We ran PET-OMat-S (machine-learned potential) on ZnSiS3 [R3c] and found that its elastic tensor component C44 is 17.59 GPa, its Poisson's ratio (Hill) is 0.344, its speed of sound (longitudinal, polycrystalline) is 5.763 km s⁻¹, its vt (polycrystal) is 2.810 km s⁻¹ and its Debye temperature from elastic wave velocities is 363.3 K.

When Au3NbSe4 [P-43m] is calculated with DFT (r2SCAN), the elastic tensor component C44 is 13.50 GPa.